interstitial H near the interface of Al2O3 on As-terminated In0.5Ga0.5As(001), 1.3 Å into the In0.5Ga0.5As from interface 2, the lower As-terminated (001) face of In0.5Ga0.5As against Al2O3, bonded to 1 As at charge +1, bonded to 1 As at charge -1; HISS (remark: one site in one model; not converged with the cell's size; the same calculation in HSE06 missed its lab check); Fermi level position above the In0.5Ga0.5As VBM where the stable charge state changes between +1 and -1 0.84 eV